Compound  Symmetry  System  Theory  Remark  Result
amorphous Ga-Zn-O with Ga:Zn = 2:1  -  Ga atom (bonded to 4 O; 3.74 Å from the defect) at an O vacancy holding one H (charge -1; as H on metal; the missing O was bonded to 3 Ga; nearest metals Ga at 1.4 Å, Ga at 1.6 Å, Ga at 2.2 Å, Ga at 3.4 Å and Zn at 3.4 Å)  r2SCAN  not checked against measurements; a learned potential made the glass; metals trap two of the electrons, and in HSE06 such forms are almost never as stable as charge +1; without the cell's charged background, about 0.2 eV higher per unit of positive charge; with the core hole its sign may differ  initial-state Ga 1s binding-energy shift (relative to its element's mean in the defect-free film) -0.43 eV; initial-state Ga 1s binding-energy shift (relative to the same atom without the defect) 0.07 eV
cubic antiperovskite Ca3AuN  -  relaxed using the r2SCAN functional  PBEsol  -  ballistic conductance per area (across the (001) plane) 0.295 ×10¹⁵ S/m²; ballistic conductance per area (across the (110) plane) 0.348 ×10¹⁵ S/m²; ballistic conductance per area (across the (111) plane) 0.371 ×10¹⁵ S/m²
bare RuAl (110) substrate  -  F atom (bonded to Al and Ru of the surface) of reacted XeF2 (split into Xe (on Ru), F (on Al) and F (on Al and Ru)), surface coverage 1.00 nm⁻²  r²SCAN ΔSCF on r²SCAN+rVV10 geometries  its lab check passed, but had no case like this; other products may be lower  core-level F 1s binding energy (from the Fermi level, calibrated to one measured line) 684.09 eV
interstitial oxygen just below the silicon-terminated (10-12) surface of NbSi2  -  oxygen overlayer of 4.9 atoms/nm² (5 per cell), most loosely bound atom at its most stable interstitial site 2.15–4.3 Å deep, others left adsorbed  r²SCAN+rVV10 on rescaled rev-vdW-DF2 geometries  the same calculation in rev-vdW-DF2 missed its lab check on pure metals  energy relative to O on the surface 3.21 eV
titanium silicide (TiSi2)  #70  stoichiometric, a < b < c  PBEsol + transition-state theory with r²SCAN vibrations  the same calculation in r2SCAN missed its lab check on diffusion in compounds; leaves out a mechanism that could be faster; a lower path may exist  Arrhenius activation energy at 300 °C of the net-transport (not tracer) diffusivity of Si (along b) 2.83 eV; log10 of the net-transport (not tracer) diffusivity of Si in cm²/s at 100 °C (along b) -39.1; log10 of the net-transport (not tracer) diffusivity of Si in cm²/s at 300 °C (along b) -25.8; log10 of the net-transport (not tracer) diffusivity of Si in cm²/s at 400 °C (along b) -22.1
polar o-phase (Pca21) Hf0.5Zr0.5O2 (011) film with 8 layers of metal ions and vacuum on both sides  -  polar c axis, alternating Hf/Zr planes, 2 × (O → 2 F) per 37 Å² surface cell on each side  r²SCAN+rVV10  not checked against measurements  energy of the crystal that it was cut from relative to the bulk monoclinic (P21/c) phase 38.7 meV per cation; vacuum level at the polarization's positive face minus that at its negative face -1.66 eV
V_O centre in the near-interface region of the SiO2/4H-SiC(11-20) system  -  a-SiO2 side, 3.9 Å from interface 1, site with 2 Si nearest neighbors  HSE06  one site in one model; a metastable level; not converged with the cell's size; this method missed its lab check  vertical level above valence band of 4H-SiC (charge +2 to +1) 2.54 eV; relaxation energy after the vertical transition (charge +2 to +1) 1.90 eV; mass-weighted displacement ΔQ between the charge states (+2/+1) 3.1 amu^½ Å
amorphous SiO2 surface at a coverage of 4.1 OH per nm²  -  Zr atom (in Cl2Zr; bonded to 2 Cl, and to 2 O of the surface) of the adsorbed product of the step O-H* + O-ZrCl3* → (O)2ZrCl2* + HCl (earlier: ZrCl4 binds at O-H and loses Cl as HCl), surface coverage 0.69 nm⁻²  r²SCAN ΔSCF on r²SCAN+rVV10 geometries  not checked against measurements; one small patch, and a learned potential made the glass; the surface is metastable, as it has a lower form; the product may have lower forms; less sure for a transition metal in a compound  core-level Zr 3d5/2 binding-energy shift (relative to Zr bonded to 4 Cl in gaseous ZrCl4) -0.78 eV; initial-state part of the Zr 3d5/2 shift (relative to Zr bonded to 4 Cl in gaseous ZrCl4) -0.40 eV; final-state (screening) part of the Zr 3d5/2 shift (relative to Zr bonded to 4 Cl in gaseous ZrCl4) -0.38 eV
oxygen interstitial (O_i) in amorphous In-Ga oxide with In:Ga = 1:5  -  peroxo species when q = 0, r(O–Ga) = 1.91, 2.04 Å and, for the partner atom, r(O′–Ga) = 2.08, 2.21 Å  r2SCAN  a learned potential made the glass; not checked against measurements, and a related check on crystals missed; a single hole may be bound too weakly; one site in one model; includes a lasting rearrangement of the glass  transition level below conduction band (0/-1) 0.78 eV; transition level below conduction band (-1/-2) 1.21 eV; transition level above valence band (0/-1) 1.30 eV; transition level above valence band (-1/-2) 0.86 eV
4H-SiC  -  rhodium at an interstitial site, net spin moment: 2 μB for charge +1, 1 μB for charge 0, metastable defect configuration for charge 0  r2SCAN  the spin is unsure  mass-weighted displacement ΔQ between the charge states (+1/0) 9.91 amu^½ Å; largest displacement of an atom between the charge states (+1/0) 0.90 Å
the gas-phase dissociation IrO2I⁺ → IrO2 + I⁺  -  -  ωB97M-V//ωB97X-D3(BJ)  not checked against measurements; includes a large, rough spin-orbit shift  dissociation energy at 0 K 2.88 eV
a-InGaZnO4  -  Ga atom (bonded to 4 O; 3.18 Å from the defect) at interstitial H (charge -1; as H on metal; nearest metals Ga at 1.9 Å, In at 1.9 Å, Ga at 3.2 Å, Ga at 3.2 Å and Ga at 3.4 Å)  HSE06 on r²SCAN geometries  such values missed their lab check; a learned potential made the glass; usually not the lowest form at this charge; includes a lasting rearrangement of the glass  quadrupole coupling C_Q of ⁷¹Ga 15.7 MHz